First-principles data

## gas-phase dissociative electron attachment e⁻ + HtBu-amd → (CH3)2CNHC(CH3)NC(CH3)3 + CH3⁻, parent molecule: N,N'-di-tert-butylacetamidine
PBE0-D3(BJ)//ωB97X-D3(BJ) results
remark: not checked against measurements
thermochemical reaction threshold ΔE(0 K): 3.40 eV

## electron-attachment-induced NiPr2 loss from gas-phase SnH3(NiPr2) giving SnH3⁻
ωB97M-V//ωB97X-D3(BJ) results
remark: not checked against measurements
thermochemical reaction threshold ΔE(0 K): 0.64 eV

## Cl-atom loss on electron ionization of gaseous CoCl2(AsH3) (products: CoCl(AsH3)⁺ + Cl + 2 e⁻)
B2GP-PLYP-D3(BJ)//ωB97X-D3(BJ) results
remark: not checked against measurements
thermochemical reaction threshold ΔE(0 K): 11.02 eV

## electron-attachment-induced CH2F loss from gas-phase CH2FCF2 giving CF2⁻, parent molecule: 1,1,2-trifluoroethyl radical
ωB97M-V//ωB97X-D3(BJ) results
remark: not checked against measurements
thermochemical reaction threshold ΔE(0 K): 2.19 eV

## electron-impact fragmentation of BHI2 gas into the cation BHI⁺ and the atomic anion I⁻
B2GP-PLYP-D3(BJ)//ωB97X-D3(BJ) results
remark: not checked against measurements
thermochemical reaction threshold ΔE(0 K): 7.82 eV

## GeF2(OH)⁺ + OH + 2e⁻ channel in electron ionization of gas-phase GeF2(OH)2
ωB97M-V//ωB97X-D3(BJ) results
remark: not checked against measurements
thermochemical reaction threshold ΔE(0 K): 13.61 eV

## ionizing collision of an electron with a free C3F6 molecule producing CF3CCF2 + F⁺ + 2e, parent molecule: hexafluoropropene
B2GP-PLYP-D3(BJ)//ωB97X-D3(BJ) results
remark: this method's mean absolute error is over its lab check's limit
thermochemical reaction threshold ΔE(0 K): 22.42 eV

## gas-phase dissociative electron attachment e⁻ + nBuNH2 → nBu + NH2⁻, parent molecule: butylamine
CCSD(T)//ωB97X-D3(BJ) results
remark: not checked against measurements
thermochemical reaction threshold ΔE(0 K): 2.86 eV

## Cl-loss channel forming NbF2Cl⁻ in DEA to gaseous NbF2Cl2
CCSD(T)//ωB97X-D3(BJ) results
remark: not checked against measurements; a ground state's spin is unsure
thermochemical reaction threshold ΔE(0 K): 2.76 eV

## the gas-phase ion-pair formation e⁻ + SiEtF3 → SiF3⁻ + C2H5⁺ + e⁻
ωB97M-V//ωB97X-D3(BJ) results
remark: not checked against measurements
thermochemical reaction threshold ΔE(0 K): 9.69 eV

## the gas-phase dissociative ionization e⁻ + AlCl(NEt2) → Al(NEt2) + Cl⁺ + 2 e⁻
PBE0-D3(BJ)//ωB97X-D3(BJ) results
remark: not checked against measurements
thermochemical reaction threshold ΔE(0 K): 16.41 eV

## electron-impact fragmentation of Mo(CO)4(PH3) gas into the anion Mo(CO)3(PH3)⁻ and the cation CO⁺
PBE0-D3(BJ)//ωB97X-D3(BJ) results
remark: not checked against measurements
thermochemical reaction threshold ΔE(0 K): 14.48 eV

## dissociative ionization of gaseous SiF(NH2)3 by electron impact to give SiF(NH2)2 + NH2⁺ + 2 e⁻
B2GP-PLYP-D3(BJ)//ωB97X-D3(BJ) results
remark: not checked against measurements
thermochemical reaction threshold ΔE(0 K): 15.92 eV

## the gas-phase dissociative electron attachment e⁻ + Ta(NMe2)5 → Ta(NMe2)4 + NMe2⁻
PBE0-D3(BJ)//ωB97X-D3(BJ) results
remark: not checked against measurements
thermochemical reaction threshold ΔE(0 K): 2.32 eV

## H-loss channel forming CH3CHCl⁻ in DEA to gaseous C2H5Cl, parent molecule: chloroethane
B2GP-PLYP-D3(BJ)//ωB97X-D3(BJ) results
remark: not checked against measurements
thermochemical reaction threshold ΔE(0 K): 3.61 eV

## electron-impact fragmentation of LuCl3 gas into the cation LuCl2⁺ and the atomic anion Cl⁻
ωB97M-V//ωB97X-D3(BJ) results
remark: not checked against measurements
thermochemical reaction threshold ΔE(0 K): 8.59 eV

## gas-phase ion-pair formation e⁻ + AlH3(py) → AlH2(py)⁺ + H⁻ + e⁻, py: pyridine
r2SCAN-D4//ωB97X-D3(BJ) results
remark: not checked against measurements
thermochemical reaction threshold ΔE(0 K): 7.95 eV

## electron-impact fragmentation of CFBr2I gas into the cation CFBr2⁺ and the atomic anion I⁻
CCSD(T)//ωB97X-D3(BJ) results
remark: not checked against measurements
thermochemical reaction threshold ΔE(0 K): 6.92 eV

## gas-phase dissociative ionization e⁻ + Hthd → (CH3)3CC(O)CHC(OH)C(CH2)(CH3)2⁺ (rearranged) + H + 2 e⁻, parent molecule: 2,2,6,6-tetramethyl-3,5-heptanedione (enol)
B2GP-PLYP-D3(BJ)//ωB97X-D3(BJ) results
remark: this method's mean absolute error is over its lab check's limit
thermochemical reaction threshold ΔE(0 K): 9.47 eV

## ionizing collision of an electron with a free SnCl3(NC4H8) molecule producing SnCl2(NC4H8) + Cl⁺ + 2e, ligand: pyrrolidino
PBE0-D3(BJ)//ωB97X-D3(BJ) results
remark: not checked against measurements
thermochemical reaction threshold ΔE(0 K): 16.04 eV

## loss of Cl⁻ from ZrCl4(CO) on gas-phase electron attachment to leave neutral ZrCl3(CO)
ωB97M-V//ωB97X-D3(BJ) results
remark: not checked against measurements
thermochemical reaction threshold ΔE(0 K): 0.94 eV

## electron-impact fragmentation of AlH2(PH3) gas into the cation AlH(PH3)⁺ and the atomic anion H⁻
ωB97M-V//ωB97X-D3(BJ) results
remark: not checked against measurements
thermochemical reaction threshold ΔE(0 K): 8.50 eV

## ionizing collision of an electron with a free TaOI molecule producing TaI + O⁺ + 2e
CCSD(T)//ωB97X-D3(BJ) results
remark: not checked against measurements; a large triples correction; a ground state's spin is unsure
thermochemical reaction threshold ΔE(0 K): 21.92 eV

## loss of I⁻ from GeBr2I2 on gas-phase electron attachment to leave neutral GeBr2I
B2GP-PLYP-D3(BJ)//ωB97X-D3(BJ) results
remark: not checked against measurements
thermochemical reaction threshold ΔE(0 K): -0.51 eV

## dissociative ionization of gaseous MoCl5(AsH3) by electron impact to give MoCl5 + AsH3⁺ + 2 e⁻
ωB97M-V//ωB97X-D3(BJ) results
remark: not checked against measurements
thermochemical reaction threshold ΔE(0 K): 10.13 eV

## gas-phase dissociative electron attachment e⁻ + SbMe2(NHMe) → SbMe(NHMe)⁻ + CH3
PBE0-D3(BJ)//ωB97X-D3(BJ) results
remark: not checked against measurements
thermochemical reaction threshold ΔE(0 K): 1.59 eV

## dissociative attachment of an electron to an isolated Zn(OH) molecule yielding OH⁻ and atomic Zn
CCSD(T)//ωB97X-D3(BJ) results
remark: not checked against measurements
thermochemical reaction threshold ΔE(0 K): 0.06 eV

## the gas-phase ion-pair formation e⁻ + TiCl(NH2)3 → Ti(NH2)3⁺ + Cl⁻ + e⁻
CCSD(T)//ωB97X-D3(BJ) results
remark: not checked against measurements; some of this molecule's thresholds have a large triples correction
thermochemical reaction threshold ΔE(0 K): 7.50 eV

## Br-atom loss on electron ionization of gaseous SbFBr2 (products: SbFBr⁺ + Br + 2 e⁻)
r2SCAN-D4//ωB97X-D3(BJ) results
remark: not checked against measurements
thermochemical reaction threshold ΔE(0 K): 11.30 eV

## ionizing collision of an electron with a free ZnCl2(C2H4) molecule producing ZnCl(C2H4) + Cl⁺ + 2e
ωB97M-V//ωB97X-D3(BJ) results
remark: not checked against measurements
thermochemical reaction threshold ΔE(0 K): 17.27 eV

## gas-phase dissociative attachment (e + NH2I → H + NHI⁻, anion made up of weakly associated fragments)
B2GP-PLYP-D3(BJ)//ωB97X-D3(BJ) results
remark: not checked against measurements; a ground state's spin is unsure
thermochemical reaction threshold ΔE(0 K): 2.33 eV

## I-atom loss on electron ionization of gaseous AlHI (products: AlH⁺ + I + 2 e⁻)
CCSD(T)//ωB97X-D3(BJ) results
remark: not checked against measurements
thermochemical reaction threshold ΔE(0 K): 10.40 eV